First-principles data

- α-Sr2VO4 (I4/mmm), -0.75% (001) biaxial strain: HSE06 net magnetic moment 0.1 μB/atom
- MnBeZn2S4 (I-42m): r²SCAN net magnetic moment 0.6 μB/atom
- trigonal Mn3Si2Te6 (P-31c), at a pressure of 4.5 GPa: HSE06 (remark: not the ground state) net magnetic moment 1.2 μB/atom
- rosiaite-type NiSb2O6 (P-31m): LDA net magnetic moment 0.2 μB/atom
- hexagonal PtNi7 (P-6m2): HSE06 net magnetic moment 0.7 μB/atom
- cubic YTiH6 (Fm-3m): revTPSS net magnetic moment 0.1 μB/atom
- monoclinic Fe2Pt3Pd7 (C2/m): HSE12s net magnetic moment 0.9 μB/atom
- TaMn2Ga (P4/mmm), +1.2% biaxial strain in the (001) plane: PBEsol net magnetic moment 0.5 μB/atom